compound; symmetry; system; method; remark; result; experiment
Hg4Zn3Te7; R3m; R3m order with 43% unlike pairs; HSE06 hybrid DFT; doubtful: it includes the strain energy of another functional's geometry; energy relative to the R3m order with 29% unlike pairs -0.405 meV/atom; -
ordered Zr0.75Hf0.25O2; Pmm2; -; r2SCAN meta-GGA; -; formation energy -3.80 eV per atom; -
Cu5Si; Amm2; -; DFT (PBEsol); -; formation energy -0.04 eV per atom; -
Y2PtZn; P4/mmm; keeping the Y2NiZn lattice; r²SCAN-L; -; "density of states within about 0.2 eV of the Fermi level 0.584 states/eV per atom; mean Fermi velocity 4.508 10⁵ m/s"; -
ZnWO4; I41/a; -; HSE06 hybrid DFT; -; formation energy -1.83 eV per atom; ZnWO4 (P2/c): formation enthalpy -293 kcal/mol, or -2.12 eV/atom (298 K)
Mg2HgZnSe4; R3m; -; r²SCANh; -; calculated band gap 1.60 eV; -
Ca4Sn3O10; I4/mmm; -; DFT (PBEsol); -; volume 13.3 Å³ per atom; -
Cs2AuH5; I4mm; biaxially strained by -2% in the (001) plane; HSE06 hybrid DFT; -; volume 23.1 Å³ per atom; -
Fe3MnCo2Ni6; Pm; -; DFT (PBEsol); -; net magnetic moment 1.47 μB per atom; -
HfSi3C4; P-43m; Imm2-type order, 50% pairs of dissimilar atoms; HSE06 hybrid DFT; -; "density 5.559 g/cm³; mean distance to the nearest neighbour 1.942 Å; lattice constant a 4.528 Å"; -
CFN; Imm2; P = 3 GPa; mTASK; -; hole mass (harmonic mean over directions) 2.768 m_e; -
NaLi2CrF6; R-3; keeping the NaLi2MoF6 lattice; DSH; -; net magnetic moment 0.30 μB per atom; -
2H delafossite YCuO2; -; biaxially strained by +2.4% in the (10-10) plane; r2SCAN meta-GGA; -; mean electron effective mass 0.71 electron masses; -
CaNiGa6; P4/mmm; -; r2SCAN meta-GGA; -; formation energy -0.40 eV per atom; -
FeCu12In3; P4/mmm; uniaxial [100] strain of +4.5%, laterally clamped; SevenNet-l3i5 (machine-learned potential); -; "energy relative to the unstrained cell 11.65 meV/atom; uniaxial stress, positive in tension 5.839 GPa"; -
Ti5Ir7; P-3m1; -; r2SCAN meta-GGA; -; density of states within about 0.4 eV of the Fermi level 1.099 states/eV per atom; -